Computed values

Q: What does HSE06 on r²SCAN geometries give for a Zn atom (neighbours O at 1.90, 1.94 and 2.23 Å; H at 1.60 Å; nearest metal Zn at 2.84 Å; 1.6 Å from the defect) at interstitial H (charge -1; as H on metal; nearest metals Zn at 1.6 Å, Zn at 2.0 Å, Zn at 2.6 Å, Ga at 3.1 Å and Ga at 3.2 Å) in low-density a-InGaZnO4 model with ρ = 5.53 g·cm⁻³ (remark: such values missed their lab check; a learned potential made the glass; usually not the lowest form at this charge)?
A: The zinc-67 quadrupolar coupling C_Q is 38.5 MHz and the asymmetry parameter η of the electric field gradient tensor is 0.48.

Q: What does HSE06 on r²SCAN geometries give for a Zn atom (with a share of the trapped electrons; neighbours O at 1.96, 2.00 and 2.04 Å; nearest metal Ga at 2.46 Å; 1.52 Å from the defect) at an O vacancy (charge 0; the missing O was bonded to 1 In, 1 Ga and 2 Zn; nearest metals Ga at 1.5 Å, Zn at 1.5 Å, Zn at 2.3 Å, In at 2.7 Å and Ga at 3.4 Å) in amorphous oxide with a metal composition of In:Ga:Zn = 1:3:2 (remark: such values missed their lab check; a learned potential made the glass; the sign means little, as η is near 1)?
A: The zinc-67 quadrupolar coupling C_Q is -13.4 MHz and the asymmetry parameter η of the electric field gradient tensor is 0.93.

Task: estimate the HSE06 on r²SCAN geometries result for a Zn atom (bonded to 4 O; 2.72 Å from the defect) at interstitial H (charge -1; as H on metal; nearest metals Ga at 1.6 Å, Zn at 2.1 Å, Ga at 2.6 Å, Zn at 2.7 Å and Ga at 3.1 Å) in amorphous In-Ga-Zn oxide (In:Ga:Zn = 1:1:2) (remark: such values missed their lab check; a learned potential made the glass; usually not the lowest form at this charge).
Answer: zinc-67 quadrupolar coupling C_Q 24.0 MHz

Q: What does r2SCAN give for a Zn atom (bonded to 4 O at 1.96 to 2.01 Å) in amorphous In-Ga-Zn oxide (In:Ga:Zn = 2:1:3) (defect-free, quenched sample 1) (remark: such values missed their lab check; a learned potential made the glass)?
A: The zinc-67 quadrupolar coupling C_Q is -10.5 MHz and the asymmetry parameter η of the electric field gradient tensor is 0.68.

Task: estimate the LAK on r²SCAN geometries result for a Zn atom (bonded to 4 O at 1.97 to 2.04 Å) (the higher in coupling of 2 such) in amorphous In-Zn oxide (In:Zn = 1:2) (defect-free, quenched sample 2) (remark: such values missed their lab check; a learned potential made the glass).
Answer: zinc-67 quadrupolar coupling C_Q 10.4 MHz

Q: What does LAK on r²SCAN geometries give for a Zn atom (bonded to 4 O; 3.90 Å from the defect) at an O vacancy (charge 0; the missing O was bonded to 1 Ga and 2 Zn; nearest metals Zn at 1.4 Å, Ga at 1.5 Å, Zn at 2.2 Å, Ga at 3.2 Å and Ga at 3.5 Å) in amorphous Ga-Zn oxide (Ga:Zn = 1:2) (remark: such values missed their lab check; a learned potential made the glass)?
A: The zinc-67 quadrupolar coupling C_Q is 30.9 MHz.

Task: estimate the LAK on r²SCAN geometries result for a Zn atom (bonded to 4 O at 1.95 to 2.04 Å) in Ga-Zn-O in the amorphous phase (Ga:Zn at. ratio 1:5) (quenched sample no. 1, free of defects) (remark: such values missed their lab check; a learned potential made the glass).
Answer: zinc-67 quadrupolar coupling C_Q 15.1 MHz

Q: What does r2SCAN give for a Zn atom (bonded to 4 O; 3.90 Å from the defect) at interstitial H (charge -1; as a hydroxyl; nearest metals Zn at 2.5 Å, Ga at 2.6 Å, Zn at 2.6 Å, Zn at 2.6 Å and Zn at 2.6 Å) in Ga-Zn-O in the amorphous phase (Ga:Zn at. ratio 1:1) (remark: such values missed their lab check; a learned potential made the glass; it may ionize in a larger cell; metals trap two of the electrons, and in HSE06 such forms are almost never as stable as charge +1; includes a lasting rearrangement of the glass)?
A: The zinc-67 quadrupolar coupling C_Q is -29.5 MHz and the asymmetry parameter η of the electric field gradient tensor is 0.61.

Q: What does r2SCAN give for a Zn atom (bonded to 4 O; 3.89 Å from the defect) at an O vacancy holding one H (charge +1; as H on metal; the missing O was bonded to 3 In and 1 Zn; nearest metals Zn at 1.8 Å, In at 2.1 Å, In at 2.3 Å, In at 2.6 Å and In at 3.4 Å) in In-Zn-O in the amorphous phase (In:Zn at. ratio 2:1) (remark: such values missed their lab check; a learned potential made the glass)?
A: The zinc-67 quadrupolar coupling C_Q is -17.4 MHz and the asymmetry parameter η of the electric field gradient tensor is 0.31.

Q: What does r2SCAN give for a Zn atom (bonded to 5 O; 3.29 Å from the defect) at an O vacancy holding two H (charge 0; as two H on metals; the missing O was bonded to 1 In, 2 Ga and 1 Zn; nearest metals Ga at 1.8 Å, Ga at 2.1 Å, In at 2.1 Å, Zn at 2.6 Å and Zn at 3.6 Å) in amorphous oxide with a metal composition of In:Ga:Zn = 1:2:1 (remark: such values missed their lab check; a learned potential made the glass)?
A: The zinc-67 quadrupolar coupling C_Q is -17.8 MHz and the asymmetry parameter η of the electric field gradient tensor is 0.21.

Q: What does r2SCAN give for a Zn atom (bonded to 4 O; 3.32 Å from the defect) at an O vacancy (charge +2; the missing O was bonded to 2 In, 1 Ga and 1 Zn; nearest metals In at 2.0 Å, Zn at 2.2 Å, Ga at 2.3 Å, In at 2.7 Å and Zn at 3.3 Å) in amorphous oxide with a metal composition of In:Ga:Zn = 1:3:6 (remark: such values missed their lab check; a learned potential made the glass; includes a lasting rearrangement of the glass)?
A: The zinc-67 quadrupolar coupling C_Q is 23.2 MHz and the asymmetry parameter η of the electric field gradient tensor is 0.55.

Task: estimate the LAK on r²SCAN geometries result for a Zn atom (bonded to 5 O; 2.63 Å from the defect) at interstitial H (charge +1; as a hydroxyl; nearest metals Zn at 2.5 Å, Zn at 2.6 Å, Ga at 2.7 Å, In at 2.7 Å and In at 2.9 Å) in amorphous oxide with a metal composition of In:Ga:Zn = 2:2:1 (remark: such values missed their lab check; a learned potential made the glass).
Answer: zinc-67 quadrupolar coupling C_Q 15.9 MHz

Task: estimate the LAK on r²SCAN geometries result for a Zn atom (bonded to 5 O; 3.84 Å from the defect) at an O vacancy (charge +2; the missing O was bonded to 2 In and 1 Zn; nearest metals Zn at 2.1 Å, In at 2.4 Å, In at 2.4 Å, Zn at 3.0 Å and In at 3.3 Å) in amorphous oxide with a metal composition of In:Ga:Zn = 5:1:6 (remark: such values missed their lab check; a learned potential made the glass; includes a lasting rearrangement of the glass).
Answer: zinc-67 quadrupolar coupling C_Q 14.2 MHz

Task: estimate the HSE06 on r²SCAN geometries result for a Zn atom (bonded to 4 O and 1 H; to 5 O without the defect; 1.90 Å from the defect) at an O vacancy holding one H (charge -1; as H on metal; the missing O was bonded to 3 In and 1 Zn; nearest metals In at 1.7 Å, Zn at 2.1 Å, In at 2.5 Å, In at 2.6 Å and In at 3.4 Å) in amorphous oxide with a metal composition of In:Ga:Zn = 5:1:3 (remark: such values missed their lab check; a learned potential made the glass; it may ionize in a larger cell; metals trap two of the electrons, and in HSE06 such forms are almost never as stable as charge +1).
Answer: zinc-67 quadrupolar coupling C_Q -23.7 MHz

Q: What does r2SCAN give for a Zn atom (bonded to 5 O; 3.69 Å from the defect) at an O vacancy holding one H (charge -1; as H on metal; the missing O was bonded to 1 In and 3 Zn; nearest metals Zn at 1.8 Å, Zn at 2.1 Å, In at 2.2 Å, Zn at 2.4 Å and Zn at 3.3 Å) in In-Zn-O in the amorphous phase (In:Zn at. ratio 1:1) (remark: such values missed their lab check; a learned potential made the glass; it may ionize in a larger cell; metals trap two of the electrons, and in HSE06 such forms are almost never as stable as charge +1)?
A: The zinc-67 quadrupolar coupling C_Q is -16.6 MHz and the asymmetry parameter η of the electric field gradient tensor is 0.85.

Q: What does HSE06 on r²SCAN geometries give for a Zn atom (bonded to 4 O at 1.98 to 2.05 Å) in In-Zn-O in the amorphous phase (In:Zn at. ratio 1:3) (quenched sample no. 1, free of defects) (remark: such values missed their lab check; a learned potential made the glass)?
A: The zinc-67 quadrupolar coupling C_Q is 21.7 MHz.